Computed values

* RuPd5Pt3 (space group Imm2): GGA-PBEsol (remark: doubtful) net magnetic moment μ 0.29 Bohr magnetons per atom